DFT results

crystal  system  method  remark  result
MoF6 adsorbed on Mo(110) precovered with 5.3 H per nm²  1.12 nm² cell  optB88-vdW//rev-vdW-DF2  the same calculation in rev-vdW-DF2 missed its lab check on clean surfaces  adsorption energy (negative if bound) -2.79 eV; change in adsorption energy from the clean surface (positive if weaker) 0.01 eV
Ga substituting for N in free-standing single-layer h-BN  -  HSE06  depends on the cell's size; not checked against measurements  formation energy when neutral (from solid Ga and N2 gas) 8.76 eV